Relaxed structures from a DFT study of a regular As-As bond near the interface of Al2O3 on As-terminated GaAs(001)

They can include metastable forms and reference structures, such as a clean host or a free molecule. Learned potentials proposed many of the starting structures, and made any amorphous part.

A reaction's end (Al56As56Ga48H5O78, charge +1), relaxed in r2SCAN:
243
Lattice="11.3358 0 0 0 11.3358 0 -0.0883 -0.3394 31.3893" pbc="T T T"
As 9.624 3.458 0.043
As 3.64 3.505 0.263
As 1.12 6.513 0.268
As 7.552 7.31 0.3
As 0.876 0.399 0.381
H 0.055 5.458 0.517
As 10.334 10.014 0.548
As 4.863 10.148 0.737
As 6.576 0.578 0.919
Ga 8.588 5.277 1.397
Ga 11.169 2.512 1.619
Ga 2.712 5.256 1.69
Ga 5.392 2.667 1.755
Ga 0.047 8.06 1.81
Ga 5.908 8.173 1.874
Ga 2.767 11.012 1.886
Ga 8.59 10.928 2.081
As 7.088 3.962 3
As 4.252 6.723 3.04
As 9.855 6.667 3.119
As 1.328 3.836 3.151
As 1.456 9.472 3.245
As 4.139 1.154 3.284
As 9.952 1.151 3.292
As 7.158 9.525 3.45
Ga 5.665 5.314 4.493
Ga 8.428 2.56 4.574
Ga 11.287 5.28 4.558
Ga 2.886 8.056 4.61
Ga 0.019 10.957 4.629
Ga 2.727 2.531 4.682
Ga 8.563 8.029 4.715
Ga 5.622 11.024 4.661
As 7.073 1.101 6.024
As 4.247 3.933 5.995
As 9.875 3.907 6.028
As 1.417 6.664 5.996
As 7.047 6.663 6.042
As 4.236 9.54 6.031
As 1.395 1.035 6.076
As 9.958 9.529 6.051
Ga 5.645 2.505 7.426
Ga 11.289 2.459 7.441
Ga 0.041 8.105 7.433
Ga 5.666 8.135 7.44
Ga 8.503 10.972 7.421
Ga 2.833 5.299 7.451
Ga 8.474 5.285 7.471
Ga 2.83 10.953 7.469
As 4.263 1.059 8.849
As 9.924 6.714 8.845
As 7.093 9.55 8.849
As 9.903 1.038 8.874
As 1.404 3.861 8.851
As 7.064 3.872 8.882
As 4.246 6.729 8.867
As 1.424 9.515 8.872
Ga 2.834 2.453 10.271
Ga 8.487 2.456 10.288
Ga -0.018 5.278 10.258
Ga 5.671 5.322 10.275
Ga 2.835 8.122 10.303
Ga 8.514 8.124 10.265
Ga -0.01 10.921 10.264
Ga 5.696 10.992 10.265
As 1.42 0.999 11.658
As 7.119 1.034 11.732
As 4.257 3.905 11.675
As 9.872 3.909 11.697
As 1.409 6.664 11.692
As 7.117 6.703 11.708
As 9.905 9.524 11.711
As 4.27 9.575 11.668
Ga 11.285 2.412 12.991
Ga 5.714 8.181 13.047
Ga 5.728 2.543 13.07
Ga 2.826 5.265 13.13
Ga 11.286 8.037 13.085
Ga 2.864 10.967 13.111
Ga 8.482 5.296 13.22
Ga 8.536 10.948 13.179
As 4.308 1.151 14.449
As 1.384 3.731 14.428
As 1.419 9.438 14.433
As 9.989 1.059 14.531
As 4.329 6.752 14.463
As 7.088 9.499 14.574
As 7.073 3.852 14.67
As 9.94 6.686 14.659
Ga 5.755 11.117 15.842
Ga 2.886 2.493 15.942
Ga 11.253 4.994 15.908
Ga 2.862 8.092 15.87
Ga 0.133 10.905 15.863
Ga 5.525 5.271 16.004
Ga 8.577 2.408 16.073
Ga 8.564 8.184 16.097
As 1.959 6.009 17.013
As 3.812 10.118 17.059
As 9.592 10.117 17.117
As 1.944 0.526 17.299
As 3.749 4.3 17.438
As 7.075 0.993 17.537
As 10.138 3.577 17.523
As 7.054 6.678 17.496
H 5.966 2.071 17.703
H 1.497 6.249 18.44
Al 8.701 5.207 18.589
H 2.272 10.716 19.02
Al 10.021 9.866 19.388
Al 4.422 10.254 19.387
O 9.718 6.125 19.704
Al 6.404 7.367 19.718
O 10.849 8.346 19.976
O 5.085 8.728 20.02
O 2.576 10.344 19.96
O 5.311 0.317 20.086
O 8.421 10.16 20.13
O 8.159 4.359 20.162
O 2.217 7.537 20.234
Al 7.284 0.154 20.29
O 2.668 2.002 20.286
O 0.113 10.675 20.328
O 5.441 3.26 20.428
O 5.113 6.261 20.449
Al 1.112 9.048 20.388
Al 1.37 0.682 20.531
O 8.231 1.64 20.578
Al 4.404 1.808 20.576
O 0.199 2.031 20.655
O 0.326 4.67 20.651
Al 3.937 7.561 20.706
Al 7.208 3.099 20.828
O 2.815 4.718 20.815
Al 1.519 5.949 20.79
O 7.729 7.768 20.8
Al 9.854 4.781 20.949
Al 9.556 7.428 20.933
Al 1.505 3.328 20.978
Al 4.567 4.712 21.145
Al 9.928 1.701 21.328
Al 7.857 9.256 21.878
O 9.659 3.305 22.103
O 7.198 10.943 22.115
O 9.701 6.078 22.192
O 9.592 8.909 22.173
O 1.079 9.116 22.154
O 1.757 0.631 22.317
O 4.371 1.723 22.347
O 3.751 7.73 22.437
O 10.147 0.401 22.474
O 1.299 6.412 22.511
Al 10.902 10.117 22.453
O 6.98 2.936 22.604
O 4.11 10.255 22.836
O 1.463 3.471 22.91
O 4.819 4.547 22.86
Al 2.064 7.944 23.029
Al 3.409 0.411 23.054
O 6.66 8.556 23.168
Al 4.918 8.842 23.259
Al 8.531 3.094 23.449
Al 5.419 2.637 23.45
Al 1.332 1.828 23.616
Al 1.283 5.101 23.72
Al 7.494 0.237 23.757
Al 9.505 5.96 23.922
O 8.625 1.558 24.221
O 11.193 10.351 24.224
O 5.986 0.948 24.359
O 8.458 4.539 24.392
O 2.736 1.15 24.515
O 8.717 7.42 24.467
Al 10.026 0.427 24.593
O -0.054 1.812 24.641
Al 4.578 5.081 24.603
O 2.74 5.646 24.592
O 8.642 10.429 24.568
O 11.075 5.404 24.659
O 2.042 8.524 24.676
Al 6.712 7.694 24.827
O 4.899 8.277 24.928
O 4.926 3.338 24.957
O 6.255 5.962 25.031
Al 9.088 8.903 25.37
Al 0.762 9.538 25.441
Al 3.467 9.027 25.825
Al 7.472 4.93 25.865
O 4.237 10.621 25.921
Al 5.601 0.389 26.008
Al 2.848 0.572 26.212
O 7.534 8.546 26.275
O 10.706 8.76 26.311
Al -0.041 2.002 26.44
Al 2.714 6.05 26.396
O 1.908 10.367 26.421
O 10.277 0.519 26.515
O 4.13 5.056 26.488
Al 10.8 5.151 26.506
O 8.969 5.66 26.62
Al 4.711 3.403 26.738
O 4.449 1.532 26.848
O 1.7 1.904 26.816
O 6.983 0.083 26.933
O 10.58 3.493 26.963
O 6.534 3.851 26.971
O 1.121 5.63 26.969
O 3.153 7.702 26.973
Al 7.676 8.409 28.002
Al 11.09 8.684 28.139
Al 10.309 0.313 28.292
O 3.73 3.168 28.425
Al 8.817 5.683 28.405
O 7.386 6.742 28.484
Al 1.734 2.387 28.566
O 9.374 8.602 28.629
Al 6.929 0.151 28.655
O 11.189 1.784 28.685
Al 6.803 3.586 28.747
O 10.537 5.537 28.663
O 1.03 7.633 28.697
O 0.178 10.345 28.669
Al 4.432 1.412 28.767
Al 2.954 7.72 28.774
O 8.471 4.042 28.881
Al 1.034 5.753 28.923
O 5.127 -0.226 28.99
O 6.224 1.945 28.997
O 8.783 0.008 29.127
O 2.647 0.897 29.053
Al 10.522 3.549 29.071
O 1.044 3.907 29.146
O 2.901 5.906 29.071
O 7.073 9.541 29.234
O 4.829 7.794 29.295
O 5.646 4.866 29.403
O 2.942 9.442 29.374
Al 3.891 4.499 29.645
Al 1.743 10.751 29.556
Al 4.764 9.555 29.739
Al 6.09 6.574 29.751
Al 8.767 9.72 29.984
H 6.862 0.409 30.85

A reaction's end (Al56As56Ga48H5O78, charge +1), relaxed in r2SCAN:
243
Lattice="11.3358 0 0 0 11.3358 0 -0.0883 -0.3394 31.3893" pbc="T T T"
As 9.62 3.482 0.054
As 3.622 3.526 0.287
As 1.11 6.542 0.269
As 7.546 7.339 0.315
As 0.866 0.423 0.379
H 0.046 5.489 0.532
As 10.328 10.043 0.571
As 4.848 10.181 0.744
As 6.561 0.611 0.919
Ga 8.582 5.312 1.402
Ga 11.159 2.552 1.633
Ga 2.703 5.299 1.688
Ga 5.378 2.698 1.763
Ga 0.038 8.098 1.813
Ga 5.895 8.212 1.879
Ga 2.748 11.052 1.891
Ga 8.571 10.971 2.078
As 7.064 4.013 2.998
As 4.228 6.777 3.039
As 9.837 6.717 3.123
As 1.309 3.893 3.151
As 4.113 1.2 3.29
As 9.924 1.199 3.29
As 1.431 9.522 3.255
As 7.137 9.575 3.45
Ga 5.638 5.374 4.487
Ga 8.401 2.617 4.567
Ga 11.267 5.339 4.556
Ga 2.864 8.113 4.609
Ga -0.013 11.018 4.628
Ga 2.698 2.591 4.678
Ga 8.541 8.086 4.713
Ga 5.598 11.077 4.657
As 7.034 1.172 6.016
As 4.205 4.009 5.988
As 9.84 3.976 6.017
As 1.383 6.736 5.992
As 7.009 6.735 6.036
As 4.201 9.609 6.027
As 9.917 9.604 6.049
As 1.342 1.121 6.072
Ga 5.599 2.581 7.407
Ga 2.794 5.381 7.449
Ga 0.006 8.187 7.419
Ga 5.628 8.21 7.437
Ga 2.783 11.039 7.437
Ga 8.457 11.051 7.416
Ga 11.239 2.548 7.451
Ga 8.44 5.358 7.45
As 4.195 1.151 8.82
As 9.876 6.804 8.816
As 1.377 9.62 8.843
As 7.036 9.643 8.847
As 9.834 1.132 8.877
As 1.349 3.97 8.857
As 7.014 3.96 8.852
As 4.194 6.823 8.868
Ga 5.632 5.407 10.25
Ga 8.469 8.209 10.234
Ga 11.276 11.02 10.238
Ga 5.604 11.086 10.24
Ga 2.777 2.547 10.251
Ga 8.392 2.545 10.285
Ga 11.269 5.415 10.26
Ga 2.788 8.254 10.283
As 1.362 1.096 11.639
As 4.214 3.994 11.642
As 9.792 4.027 11.649
As 6.972 1.138 11.72
As 7.047 6.822 11.679
As 1.346 6.858 11.686
As 9.856 9.615 11.67
As 4.195 9.697 11.688
Ga 11.206 2.53 12.92
Ga 2.821 5.446 13.016
Ga 5.657 8.297 13.044
Ga 5.568 2.605 13.131
Ga 11.267 8.252 13.141
Ga 8.402 10.997 13.062
Ga 2.784 11.095 13.143
Ga 8.41 5.414 13.164
As 1.362 3.927 14.222
As 9.812 1.139 14.342
As 4.276 6.867 14.447
As 4.125 1.256 14.593
As 6.983 3.99 14.616
As 9.853 6.831 14.604
As 7.044 9.599 14.571
As 1.331 9.701 14.58
Ga -0.039 5.192 15.69
Ga 5.721 -0.118 15.859
Ga 11.245 -0.062 15.904
Ga 8.43 2.431 15.886
Ga 2.572 2.721 15.95
Ga 2.81 8.213 15.851
Ga 5.46 5.37 16.009
Ga 8.533 8.291 16.124
As 1.877 6.168 16.965
H 2.924 10.986 17.103
As 10.23 3.554 17.161
As 4.033 9.948 17.161
As 9.53 10.21 17.191
As 0.789 1.714 17.426
As 3.641 4.448 17.416
As 7.024 1.162 17.501
As 7.156 6.601 17.507
H 5.913 2.247 17.578
H 1.309 6.428 18.343
Al 8.822 5.099 18.607
Al 10.035 9.814 19.441
Al 4.295 10.178 19.551
O 9.819 6.014 19.715
Al 6.446 7.303 19.748
O 10.906 8.287 19.942
O 5.365 0.215 20.127
O 8.302 4.185 20.105
O 5.111 8.647 20.067
O 2.566 10.289 20.087
O 2.268 7.416 20.239
O 8.392 10.05 20.158
O 2.747 1.878 20.275
Al 7.282 0.039 20.431
O 5.514 3.175 20.427
Al 1.205 9.01 20.384
O 0.079 10.604 20.444
Al 1.484 0.506 20.547
O 5.172 6.172 20.468
O 8.286 1.504 20.615
Al 4.473 1.722 20.599
O 0.401 4.547 20.635
O 0.286 1.9 20.731
Al 3.977 7.459 20.731
Al 7.287 2.986 20.817
O 2.884 4.601 20.833
Al 1.59 5.834 20.812
O 7.797 7.644 20.816
Al 9.639 7.347 20.929
Al 1.579 3.195 20.986
Al 9.947 4.675 20.982
Al 4.634 4.62 21.159
Al 10.004 1.585 21.369
Al 7.901 9.133 21.91
O 9.717 3.206 22.119
O 9.768 5.986 22.197
O 9.645 8.819 22.165
O 1.104 8.99 22.163
O 7.236 10.827 22.196
O 1.824 0.539 22.356
O 4.426 1.655 22.366
Al 10.96 10.038 22.434
O 10.16 0.311 22.547
O 1.348 6.301 22.522
O 3.788 7.641 22.461
O 7.038 2.86 22.598
O 1.527 3.386 22.927
O 4.883 4.466 22.875
O 4.196 10.186 22.88
Al 2.096 7.845 23.042
Al 3.473 0.334 23.085
O 6.699 8.431 23.173
Al 4.962 8.747 23.276
Al 5.473 2.58 23.463
Al 8.58 3.006 23.462
Al 1.392 1.745 23.628
Al 1.335 5.006 23.741
Al 7.537 0.157 23.822
Al 9.556 5.881 23.931
O 11.237 10.254 24.225
O 8.661 1.487 24.264
O 6.025 0.89 24.383
O 8.501 4.462 24.392
O 2.796 1.089 24.542
O 8.773 7.345 24.471
Al 10.079 0.342 24.58
O -0.004 1.735 24.641
Al 4.625 5.013 24.617
O 2.79 5.573 24.605
O 8.687 10.347 24.604
O 11.122 5.324 24.673
O 2.091 8.441 24.688
Al 6.758 7.613 24.845
O 4.974 3.274 24.973
O 6.3 5.885 25.039
O 4.95 8.204 24.952
Al 9.142 8.822 25.384
Al 0.807 9.455 25.446
Al 3.513 8.96 25.835
Al 7.513 4.848 25.866
Al 5.625 0.334 26.027
O 4.273 10.556 25.952
Al 2.876 0.504 26.233
O 7.584 8.466 26.286
O 10.75 8.685 26.327
Al -0.008 1.941 26.431
Al 2.76 5.992 26.407
O 1.94 10.298 26.429
O 10.32 0.459 26.526
O 4.175 4.998 26.504
Al 10.84 5.092 26.524
O 8.999 5.594 26.616
O 1.725 1.836 26.841
Al 4.748 3.344 26.753
O 7.015 0.027 26.939
O 4.474 1.476 26.866
O 10.619 3.43 26.971
O 6.571 3.79 26.985
O 1.166 5.57 26.977
O 3.194 7.643 26.989
Al 7.712 8.365 28.015
Al 11.122 8.64 28.15
Al 10.337 0.269 28.303
O 3.768 3.121 28.443
Al 8.844 5.633 28.397
O 7.423 6.698 28.505
Al 1.746 2.335 28.587
O 10.568 5.495 28.64
O 9.407 8.565 28.646
Al 6.957 0.101 28.66
O 11.209 1.738 28.724
O 1.062 7.585 28.697
O 0.206 10.3 28.688
Al 4.459 1.366 28.776
Al 6.833 3.539 28.761
Al 2.977 7.677 28.785
O 8.505 3.994 28.879
Al 1.064 5.707 28.922
O 5.152 -0.272 28.991
O 6.25 1.898 29.009
O 8.807 -0.028 29.136
O 2.676 0.858 29.084
Al 10.545 3.501 29.077
O 2.928 5.863 29.086
O 1.065 3.864 29.159
O 7.102 9.503 29.238
O 4.85 7.76 29.313
O 5.682 4.826 29.421
O 2.955 9.4 29.392
Al 1.761 10.714 29.58
Al 3.922 4.461 29.653
Al 6.114 6.541 29.764
Al 4.773 9.521 29.753
Al 8.79 9.684 29.994
H 6.841 0.443 30.851

A reaction's end (Al56As56Ga48H5O78, charge +1), relaxed in r2SCAN:
243
Lattice="11.3358 0 0 0 11.3358 0 -0.0883 -0.3394 31.3893" pbc="T T T"
As 9.633 3.456 0.053
As 3.645 3.503 0.276
As 1.127 6.511 0.274
As 7.563 7.312 0.308
As 0.884 0.397 0.385
H 0.064 5.457 0.529
As 10.343 10.012 0.561
As 4.871 10.147 0.743
As 6.583 0.578 0.923
Ga 8.599 5.28 1.398
Ga 11.178 2.512 1.623
Ga 2.72 5.261 1.692
Ga 5.401 2.667 1.756
Ga 0.055 8.062 1.811
Ga 5.917 8.176 1.877
Ga 2.774 11.015 1.887
Ga 8.595 10.931 2.083
As 7.093 3.968 2.998
As 4.257 6.731 3.04
As 9.861 6.673 3.121
As 1.333 3.842 3.153
As 1.461 9.476 3.246
As 4.145 1.159 3.284
As 9.956 1.155 3.293
As 7.163 9.531 3.452
Ga 5.67 5.322 4.486
Ga 8.432 2.569 4.568
Ga 11.292 5.288 4.554
Ga 2.891 8.064 4.606
Ga 0.023 10.963 4.623
Ga 2.733 2.539 4.676
Ga 8.569 8.036 4.711
Ga 5.626 11.032 4.657
As 7.074 1.114 6.018
As 4.249 3.946 5.988
As 9.875 3.919 6.022
As 1.418 6.676 5.991
As 7.048 6.674 6.035
As 9.96 9.54 6.046
As 4.236 9.553 6.027
As 1.395 1.047 6.065
Ga 5.646 2.522 7.415
Ga 11.29 2.471 7.427
Ga 2.835 5.314 7.441
Ga 0.042 8.118 7.424
Ga 5.667 8.148 7.427
Ga 8.502 10.987 7.409
Ga 8.474 5.299 7.46
Ga 2.828 10.97 7.456
As 4.257 1.08 8.835
As 1.401 3.877 8.835
As 9.92 6.731 8.832
As 7.089 9.567 8.835
As 9.9 1.055 8.86
As 7.062 3.892 8.872
As 4.245 6.748 8.856
As 1.42 9.536 8.858
Ga -0.022 5.293 10.237
Ga 8.507 8.142 10.247
Ga -0.021 10.937 10.248
Ga 5.687 11.012 10.241
Ga 2.832 2.479 10.254
Ga 8.487 2.477 10.269
Ga 5.671 5.345 10.262
Ga 2.834 8.149 10.282
As 1.411 1.022 11.632
As 7.11 1.055 11.7
As 4.252 3.933 11.661
As 9.863 3.935 11.682
As 1.402 6.693 11.657
As 7.11 6.731 11.698
As 9.887 9.544 11.697
As 4.269 9.597 11.654
Ga 11.276 2.429 12.961
Ga 5.736 2.57 13.038
Ga 5.714 8.212 13.042
Ga 2.828 5.322 13.098
Ga 11.267 8.043 13.051
Ga 2.852 10.995 13.076
Ga 8.473 5.324 13.206
Ga 8.498 10.962 13.155
As 4.32 1.169 14.41
As 1.362 3.797 14.369
As 1.406 9.447 14.386
As 9.941 1.091 14.486
As 4.321 6.801 14.458
As 7.061 3.883 14.649
As 9.925 6.719 14.649
As 7.066 9.53 14.59
Ga 2.961 2.655 15.814
Ga 0.001 10.853 15.758
Ga 11.24 5.025 15.889
Ga 2.843 8.143 15.867
Ga 5.722 11.144 15.873
Ga 5.538 5.326 15.991
Ga 8.546 2.43 16.061
Ga 8.552 8.21 16.109
As 1.973 0.57 16.907
As 1.942 6.056 16.985
As 3.771 10.151 17.123
As 9.564 10.147 17.163
As 3.746 4.358 17.418
As 7.046 1.04 17.537
As 10.147 3.575 17.486
As 7.074 6.677 17.505
H 5.942 2.123 17.68
H 1.556 0.762 18.358
H 1.492 6.308 18.406
Al 8.717 5.184 18.597
Al 10.027 9.836 19.44
Al 4.224 10.262 19.518
O 9.745 6.088 19.707
Al 6.382 7.378 19.721
O 10.88 8.32 19.965
O 5.037 8.718 20
O 5.303 0.277 20.106
O 8.394 10.12 20.124
O 8.192 4.309 20.152
O 2.219 7.472 20.245
O 2.539 10.324 20.157
Al 7.26 0.108 20.333
O 2.703 1.923 20.29
O 5.467 3.231 20.437
Al 1.167 9.049 20.408
O 0.059 10.643 20.433
O 5.114 6.243 20.453
Al 1.466 0.529 20.61
O 8.247 1.582 20.589
Al 4.432 1.777 20.605
O 0.352 4.602 20.646
O 0.261 1.927 20.679
Al 3.928 7.537 20.717
Al 7.24 3.055 20.831
O 2.84 4.65 20.818
Al 1.543 5.885 20.813
O 7.731 7.728 20.793
Al 9.58 7.398 20.929
Al 1.528 3.244 20.981
Al 9.883 4.737 20.951
Al 4.591 4.685 21.158
Al 9.97 1.637 21.334
Al 7.854 9.206 21.887
O 9.687 3.253 22.094
O 7.2 10.897 22.14
O 9.728 6.04 22.191
O 9.589 8.874 22.16
O 1.053 9.037 22.185
O 1.791 0.587 22.394
O 4.393 1.703 22.373
Al 10.906 10.08 22.444
O 10.137 0.368 22.527
O 1.325 6.349 22.527
O 3.755 7.708 22.45
O 7.007 2.903 22.608
O 1.49 3.428 22.925
O 4.848 4.527 22.873
O 4.164 10.236 22.921
Al 2.065 7.896 23.046
Al 3.451 0.387 23.106
O 6.672 8.496 23.174
Al 4.933 8.793 23.284
Al 8.562 3.054 23.449
Al 5.449 2.616 23.467
Al 1.37 1.8 23.657
Al 1.311 5.05 23.738
Al 7.508 0.208 23.777
Al 9.533 5.927 23.923
O 11.189 10.296 24.232
O 8.634 1.533 24.251
O 6.001 0.923 24.378
O 8.487 4.504 24.391
O 8.751 7.388 24.472
Al 10.042 0.393 24.585
O 2.783 1.148 24.56
Al 4.606 5.057 24.618
O 2.764 5.607 24.609
O 8.648 10.396 24.582
O -0.032 1.777 24.658
O 11.098 5.364 24.669
O 2.062 8.482 24.694
Al 6.74 7.656 24.84
O 4.957 3.318 24.972
O 6.285 5.926 25.042
O 4.923 8.231 24.953
Al 9.118 8.875 25.372
Al 0.779 9.503 25.446
Al 3.489 8.995 25.838
Al 7.5 4.888 25.866
Al 5.619 0.361 26.026
O 4.258 10.587 25.967
Al 2.867 0.542 26.244
O 7.564 8.511 26.282
O 10.727 8.725 26.326
Al 2.737 6.023 26.409
O 1.918 10.342 26.426
O 10.291 0.487 26.53
Al -0.029 1.967 26.453
O 4.156 5.033 26.507
Al 10.822 5.119 26.512
O 8.99 5.625 26.624
O 1.71 1.872 26.842
Al 4.735 3.379 26.751
O 7.003 0.056 26.948
O 4.471 1.509 26.867
O 10.601 3.463 26.981
O 6.559 3.823 26.984
O 1.142 5.599 26.98
O 3.17 7.674 26.989
Al 7.698 8.387 28.008
Al 11.108 8.66 28.148
Al 10.322 0.286 28.306
O 3.755 3.146 28.441
Al 8.835 5.659 28.406
O 7.408 6.72 28.494
Al 1.74 2.359 28.587
O 9.392 8.58 28.644
Al 6.947 0.13 28.668
O 11.199 1.757 28.711
O 10.554 5.516 28.67
O 1.048 7.608 28.708
O 0.195 10.32 28.685
Al 4.452 1.393 28.779
Al 6.823 3.563 28.759
Al 2.968 7.697 28.786
O 8.492 4.019 28.892
Al 1.05 5.728 28.928
O 5.146 -0.244 29.006
O 6.245 1.924 29.014
O 8.797 -0.016 29.145
O 2.666 0.876 29.071
Al 10.535 3.527 29.075
O 2.917 5.883 29.086
O 1.057 3.884 29.162
O 7.086 9.515 29.243
O 4.844 7.772 29.308
O 5.668 4.846 29.418
O 2.958 9.42 29.387
Al 1.759 10.729 29.567
Al 3.911 4.481 29.653
Al 4.781 9.534 29.745
Al 6.109 6.556 29.757
Al 8.779 9.694 29.995
H 6.87 0.407 30.856

A reaction's end (Al56As56Ga48H5O78, charge +1), relaxed in HSE06:
243
Lattice="11.3358 0 0 0 11.3358 0 -0.0883 -0.3394 31.3893" pbc="T T T"
As 9.618 3.486 0.036
As 3.61 3.52 0.275
As 1.095 6.522 0.251
As 7.562 7.37 0.302
As 0.859 0.423 0.373
H 0.035 5.473 0.537
As 10.337 10.057 0.564
As 4.852 10.189 0.742
As 6.555 0.608 0.911
Ga 8.588 5.328 1.381
Ga 11.163 2.568 1.621
Ga 5.379 2.707 1.749
Ga 2.708 5.305 1.673
Ga 0.04 8.099 1.79
Ga 5.898 8.215 1.868
Ga 2.747 11.058 1.883
Ga 8.571 10.977 2.069
As 7.067 4.025 2.979
As 4.228 6.784 3.025
As 1.313 3.902 3.14
As 9.836 6.726 3.107
As 1.427 9.526 3.24
As 4.114 1.208 3.275
As 9.926 1.209 3.276
As 7.134 9.585 3.44
Ga 11.266 5.348 4.544
Ga 5.639 5.38 4.475
Ga 8.399 2.627 4.553
Ga 2.864 8.121 4.598
Ga 11.321 11.025 4.615
Ga 5.595 11.087 4.646
Ga 2.698 2.596 4.669
Ga 8.54 8.094 4.703
As 7.033 1.182 6.005
As 4.204 4.019 5.979
As 9.838 3.985 6.006
As 1.381 6.745 5.983
As 7.007 6.743 6.027
As 4.199 9.618 6.018
As 9.914 9.614 6.041
As 1.339 1.128 6.063
Ga 5.598 2.591 7.401
Ga 11.236 2.558 7.444
Ga 2.792 5.391 7.443
Ga 8.439 5.367 7.444
Ga 0.005 8.197 7.412
Ga 5.626 8.219 7.43
Ga 2.781 11.048 7.431
Ga 8.453 11.062 7.409
As 4.192 1.161 8.815
As 7.012 3.969 8.848
As 9.874 6.814 8.811
As 1.374 9.631 8.84
As 7.032 9.654 8.844
As 9.83 1.143 8.873
As 1.346 3.98 8.853
As 4.191 6.834 8.864
Ga 2.773 2.558 10.249
Ga 5.631 5.418 10.247
Ga 8.467 8.219 10.231
Ga 11.273 11.032 10.237
Ga 5.6 11.097 10.239
Ga 8.388 2.555 10.286
Ga 11.268 5.426 10.26
Ga 2.785 8.266 10.283
As 1.36 1.107 11.64
As 4.212 4.004 11.64
As 6.968 1.148 11.723
As 9.788 4.04 11.651
As 7.047 6.833 11.678
As 1.342 6.871 11.689
As 9.852 9.627 11.671
As 4.189 9.711 11.692
Ga 11.202 2.541 12.921
Ga 2.823 5.461 13.016
Ga 5.659 8.312 13.042
Ga 5.562 2.615 13.135
Ga 11.263 8.268 13.145
Ga 8.396 11.006 13.066
Ga 8.406 5.426 13.169
Ga 2.779 11.109 13.152
As 1.361 3.941 14.219
As 9.809 1.149 14.348
As 4.282 6.879 14.447
As 4.119 1.27 14.605
As 6.981 3.997 14.621
As 9.848 6.848 14.611
As 7.041 9.609 14.583
As 1.323 9.716 14.591
Ga -0.038 5.21 15.686
Ga 2.812 8.223 15.845
Ga 5.719 -0.105 15.87
Ga 11.234 -0.049 15.919
Ga 8.422 2.433 15.893
Ga 2.562 2.74 15.953
Ga 5.463 5.381 16.01
Ga 8.532 8.304 16.139
As 1.888 6.177 16.953
H 2.906 11.006 17.101
As 10.239 3.557 17.15
As 4.015 9.969 17.163
As 9.498 10.246 17.207
As 0.767 1.751 17.435
As 3.635 4.47 17.412
As 7.014 1.177 17.517
As 7.168 6.591 17.516
H 5.906 2.265 17.584
H 1.339 6.468 18.328
Al 8.834 5.087 18.615
Al 10.027 9.809 19.451
Al 4.285 10.168 19.556
O 9.822 6.003 19.73
Al 6.439 7.291 19.754
O 10.896 8.283 19.941
O 5.36 0.202 20.136
O 8.313 4.169 20.108
O 5.095 8.63 20.057
O 2.555 10.273 20.094
O 8.383 10.04 20.166
O 2.747 1.861 20.29
O 2.257 7.396 20.254
Al 7.28 0.032 20.441
O 5.517 3.163 20.439
Al 1.193 8.998 20.396
O 5.164 6.161 20.479
O 0.076 10.591 20.46
Al 1.484 0.49 20.569
O 8.289 1.492 20.627
Al 4.473 1.709 20.611
O 0.289 1.885 20.748
O 0.404 4.534 20.652
Al 3.969 7.448 20.735
Al 7.294 2.975 20.822
O 2.885 4.582 20.848
Al 1.594 5.814 20.837
O 7.789 7.636 20.82
Al 9.632 7.339 20.935
Al 1.578 3.179 21.003
Al 9.948 4.668 20.993
Al 4.634 4.607 21.17
Al 10.004 1.575 21.383
Al 7.898 9.125 21.911
O 9.715 3.196 22.124
O 9.766 5.979 22.206
O 9.639 8.81 22.163
O 1.093 8.973 22.17
O 7.238 10.818 22.202
O 1.831 0.529 22.371
O 4.43 1.647 22.376
Al 10.953 10.026 22.436
O 1.353 6.288 22.54
O 3.787 7.642 22.463
O 10.161 0.3 22.556
O 7.041 2.854 22.6
O 1.524 3.375 22.941
O 4.885 4.451 22.884
O 4.194 10.18 22.89
Al 2.097 7.837 23.044
Al 3.479 0.329 23.097
O 6.697 8.426 23.177
Al 4.961 8.744 23.282
Al 5.478 2.576 23.465
Al 8.579 2.999 23.465
Al 1.394 1.734 23.637
Al 7.544 0.152 23.823
Al 1.336 4.994 23.755
Al 9.556 5.871 23.941
O 11.231 10.237 24.226
O 8.667 1.48 24.263
O 6.032 0.882 24.383
O 8.498 4.453 24.393
O 2.8 1.087 24.547
O 8.779 7.338 24.475
Al 10.081 0.332 24.581
O 0.001 1.718 24.649
Al 4.628 5 24.625
O 2.793 5.556 24.612
O 8.69 10.344 24.607
O 11.121 5.309 24.681
O 2.091 8.432 24.687
Al 6.76 7.611 24.847
O 4.997 3.268 24.979
O 6.301 5.884 25.04
O 4.953 8.206 24.956
Al 9.148 8.817 25.381
Al 0.809 9.445 25.443
Al 3.509 8.959 25.832
Al 7.51 4.845 25.864
O 4.272 10.554 25.948
Al 5.624 0.33 26.024
Al 2.881 0.495 26.233
O 7.594 8.46 26.284
O 10.755 8.682 26.327
Al -0.004 1.925 26.437
Al 2.765 5.984 26.411
O 1.95 10.283 26.418
O 10.323 0.45 26.531
O 4.178 4.987 26.499
Al 10.844 5.077 26.533
O 9.001 5.576 26.611
O 1.726 1.816 26.846
Al 4.759 3.338 26.756
O 7.009 0.022 26.936
O 4.475 1.469 26.862
O 10.63 3.416 26.978
O 6.573 3.793 26.989
O 1.17 5.561 26.973
O 3.197 7.637 26.983
Al 7.725 8.36 28.012
Al 11.128 8.636 28.148
Al 10.34 0.259 28.305
O 3.796 3.118 28.436
Al 8.844 5.618 28.388
O 7.434 6.695 28.499
Al 1.736 2.315 28.59
O 10.571 5.482 28.622
O 9.416 8.561 28.645
Al 6.958 0.092 28.652
O 11.215 1.725 28.724
O 1.065 7.578 28.692
O 0.213 10.294 28.686
Al 4.467 1.364 28.769
Al 6.829 3.538 28.762
Al 2.979 7.673 28.778
O 8.498 3.991 28.883
Al 1.07 5.699 28.912
O 5.156 -0.276 28.992
O 6.256 1.892 29.002
O 8.809 -0.035 29.131
O 2.683 0.854 29.087
Al 10.557 3.497 29.068
O 1.075 3.854 29.149
O 2.932 5.859 29.075
O 7.111 9.499 29.226
O 4.85 7.76 29.312
O 5.688 4.831 29.429
O 2.954 9.394 29.392
Al 3.927 4.458 29.644
Al 1.766 10.711 29.579
Al 6.122 6.548 29.758
Al 4.769 9.519 29.751
Al 8.791 9.679 29.988
H 6.831 0.446 30.844
